(110)-oriented Ga2TeS2 surface (I4_1md, no. 109); HSE06, with the vacuum from r²SCAN+rVV10; HSE06 ionization potential of the most stable surface: 6.03 eV; E_vac − E_C (HSE06): 3.07 eV
(100)-oriented Zn2SiSe4 surface (I-4, no. 82); HSE06, with the vacuum from r²SCAN+rVV10; HSE06 ionization potential of the most stable surface: 6.65 eV; E_vac − E_C (HSE06): 3.83 eV
(112)-oriented Mg2GeSe4 surface (I-4, no. 82); HSE06, with the vacuum from r²SCAN+rVV10; HSE06 ionization potential of the most stable surface: 6.78 eV; E_vac − E_C (HSE06): 4.07 eV
magnesium indium selenide (MgIn2Se4) (R-3m, no. 166), (0001) facet; HSE06, with the vacuum from r²SCAN+rVV10; HSE06 ionization potential of the most stable surface: 5.90 eV; E_vac − E_C (HSE06): 4.51 eV
(0001)-oriented YOAt surface (R-3m, no. 166); HSE06, with the vacuum from r²SCAN+rVV10; HSE06 ionization potential of the most stable surface: 5.12 eV; E_vac − E_C (HSE06): 2.86 eV
zinc hexathiohypodiphosphate (Zn2P2S6) (C2/m, no. 12), (001) facet; HSE06, with the vacuum from r²SCAN+rVV10; HSE06 ionization potential of the most stable surface: 6.73 eV; E_vac − E_C (HSE06): 3.54 eV
(110)-oriented InAlSiSe4 surface (I222, no. 23); HSE06, with the vacuum from r²SCAN; HSE06 ionization potential of the most stable surface: 5.63 eV; E_vac − E_C (HSE06): 2.64 eV
(100)-oriented SrCdSnS4 surface (I-4, no. 82); HSE06, with the vacuum from r²SCAN+rVV10; HSE06 ionization potential of the most stable surface: 6.90 eV; E_vac − E_C (HSE06): 4.30 eV